DFT results

crystal & system & functional & remark & intensity-weighted band centre (harmonic) [cm⁻¹] & harmonic freq. (deuterated, H → D) [cm⁻¹] \\
\hline
(101) surface of α-cristobalite SiO₂ with 4.9 Q³ silanols/nm² & band of the Si-O stretch of OH bonded to Si (mixed with the rock of CH3 bonded to C; motion of the slab's own bonds; the higher in wavenumber of 2 such; 2 modes per cell) at the reacting site after the step O-SiMe3* + ZnEt2 → O-ZnEt* + SiMe3Et (earlier: SiMe3(NMe2) binds at O-H and loses NMe2 as HNMe2), 1.6 nm² cell & r²SCAN+rVV10 & such values missed their lab check in r2SCAN+rVV10; the product may have lower forms & 942 & 805 \\